First-principles data

Within DFT-r2SCAN, MgGa6Al in P4/mmm is found to have a width of the photon-energy range with hyperbolic dispersion of 0.00 eV and a mean imaginary part of the interband dielectric function from 800 to 2500 nm of 51.
Within DFT-r2SCAN, NbMnAl in Imma is found to have a Drude plasma frequency of 1.74 eV, an rms band velocity at the Fermi level of 2.31 ×10⁵ m/s, a ρ0 × λ of 41.7 ×10⁻¹⁶ Ω m², a minimum plasma energy ħω_p of 1.58 eV, a highest plasma frequency ωp in any direction of 1.94 eV and a best-axis ρλ of 32.7 ×10⁻¹⁶ Ω m².